Calculated properties

Q: What does r²SCAN give for Ca7H12Cl2 [P-6]?
A: The max. EO coefficient r$_{ij}$ is 0.12 pm/V, the largest product of the cubed refractive index and the Pockels coefficient is 0.94 pm/V and the maximum electro-optic figure of merit n³r/ε (ε along the field) is 0.09 pm/V.

Task: estimate the r²SCAN result for Na3 O3 S1 V1 [R3c, #161].
Answer: max. EO coefficient r$_{ij}$ 2.20 pm/V, largest product of the cubed refractive index and the Pockels coefficient 11.5 pm/V and maximum electro-optic figure of merit n³r/ε (ε along the field) 1.72 pm/V